compound & symmetry & method & computed electronic band gap [eV] \\
\hline
MoSn2SSe5 & P3m1 & PBEsol+DMFT & 0.0 \\